## GeSb2S4 (space group R-3m, #166), -3% isotropic strain within the (0001) plane
rVV10 results
computed band gap: 0.53 eV